Calculated properties

rev-vdW-DF2 predicts that Ir in place of one Mo atom 5.0 Å below the Si-terminated tetragonal MoSi2(112) surface (remark: this method missed its lab check on pure metals) has a substitution energy of Ir for Mo relative to bulk Ir and bulk Mo of 0.45 eV.
rev-vdW-DF2 predicts that Ni/Si-terminated NiSi(111) with one Ni atom 0.5 Å below the surface replaced by Ge (crystal axes b, a, c in order of increasing length) (remark: this method missed its lab check on pure metals; a host atom moved far off its site) has a ΔE for host + Ge(s) → host with Ge replacing one Ni + Ni(s, ferromagnetic) of 0.83 eV and a solute segregation energy (zero at the corresponding site 4.0 Å deep, negative where this site is more stable) of -2.12 eV.
RPBE on rescaled rev-vdW-DF2 geometries predicts that S in place of one Ru atom 2.3 Å below the stepped Ru(10-15) surface (remark: the same calculation in rev-vdW-DF2 missed its lab check on pure metals; metastable, as the impurity lies over 1 eV lower away from the site) has an E_sub (S from H₂S(g) − H₂(g), Ru to Ru(s)) of 1.76 eV and a solute segregation energy (zero at the corresponding site 3.9 Å deep, negative where this site is more stable) of -0.51 eV.
BEEF-vdW on rescaled rev-vdW-DF2 geometries predicts that P in place of one Al atom 2.9 Å below the Al-terminated NiAl(100) surface (remark: the same calculation in rev-vdW-DF2 missed its lab check on pure metals; the clean slab may be magnetic) has a formation energy of substitutional P at the Al site relative to PH₃(g) − 3/2 H₂(g) and Al(s) of 1.19 eV.